According to HSE06+D3(BJ), trigonal Mo3NbSe6Te2 (P3m1, No. 156) (under biaxial strain of +1.6% in the (0001) plane, other dimensions fixed) (remark: doubtful: the average over energy may be far from the value at the Fermi level itself, and can even change the other way) has a density of states N(E) averaged over approximately E_F ± 0.4 eV of 0.192 states/eV per atom.
At the hybrid DFT (HSE06) level, orthorhombic SnNb2Ca2Ge (Cmcm, No. 63) (ε_[010] = +0.5%, uniaxial) shows a density of states N(E) averaged over approximately E_F ± 0.4 eV of 0.520 states/eV per atom, a strain energy per atom of 0.138 meV per atom and an applied uniaxial stress (σ > 0 for tension) of 0.404 GPa.
At the HISS level, orthorhombic GaCr5V6 (Immm, No. 71) shows a density of states N(E) averaged over approximately E_F ± 0.4 eV of 0.612 states/eV per atom.
At the vdW-DF2 level, rhombohedral MnCr3Se8 (R-3m, No. 166) (-4.5% equibiaxial strain in (0001)) shows a density of states N(E) averaged over approximately E_F ± 0.4 eV of 0.533 states/eV per atom, a degree of spin polarisation around E_F of 63.33 % and a largest single-site spin moment (m_max) of 2.839 μB.
According to DFT (LDA), trigonal Pt3TiS3Se5 (P3m1, No. 156) has a density of states N(E) averaged over approximately E_F ± 0.4 eV of 0.323 states/eV per atom.
At the DFT (PBEsol) level, monoclinic Nb6Ti2C4AsP3 (Cm, No. 8) shows a density of states N(E) averaged over approximately E_F ± 0.4 eV of 0.295 states/eV per atom.
At the r2SCAN+rVV10 level, tetragonal Ni2CuMg5O8 (P4/mmm, No. 123) (remark: doubtful) shows a density of states N(E) averaged over approximately E_F ± 0.4 eV of 0.074 states/eV per atom, a degree of spin polarisation around E_F of 72.05 % and a largest single-site spin moment (m_max) of 1.689 μB.
According to DFT (LDA), Ag7AuIn2Sb (Cm) has a density of states N(E) averaged over approximately E_F ± 0.4 eV of 0.309 states/eV per atom.
According to DFT (PBEsol), monoclinic Rh3IrMo8Nb4 (Cm, No. 8) (+1.5% equibiaxial strain in (001)) has a density of states N(E) averaged over approximately E_F ± 0.4 eV of 1.111 states/eV per atom, a strain energy per atom of 11.30 meV per atom and an average in-plane normal stress (+ tensile, − compressive) of 7.536 GPa.
At the DFT (r2SCAN) level, In2BiS4 (Imma) (remark: doubtful: the average over energy may be far from the value at the Fermi level itself, and can even change the other way) shows a density of states N(E) averaged over approximately E_F ± 0.4 eV of 0.255 states/eV per atom.
According to HSE06+D3(BJ), trigonal NbZrHf2S8 (P3m1, No. 156) (pressurized to 4 GPa) has a density of states N(E) averaged over approximately E_F ± 0.4 eV of 0.159 states/eV per atom.
At the PBEsol+SOC level, tetragonal Rh2UGe2 (I4/mmm, No. 139) (ε_[100] = +0.8%, uniaxial) shows a density of states N(E) averaged over approximately E_F ± 0.4 eV of 1.383 states/eV per atom, a largest single-site spin moment (m_max) of 1.595 μB and a maximum absolute m_orb over all atomic sites of 2.672 μB.